Calculated properties

clean Cu(100) surface, surface Cu atom (bonded to 8 Cu, and to Ru of the adsorbate; level with the adsorbate-free surface's top heavy atom; one of 3 alike) beside intact adsorbed Ru(EtCp)2, at a coverage of 0.99/nm² by r2SCAN ΔSCF on r2SCAN+rVV10 geometries (remark: its lab check passed, but had no case like this; partly dissociated, with a bond stretched by over 18%) -> BE(Cu 2p3/2) relative to the Fermi edge with single-line experimental calibration 932.50 eV, Cu 2p3/2 relative binding energy (substrate line set to zero) -0.30 eV, initial-state Cu 2p3/2 chemical shift referenced to the substrate signal -0.40 eV, Cu 2p3/2 XPS shift due to final-state effects, measured from the substrate's own peak 0.10 eV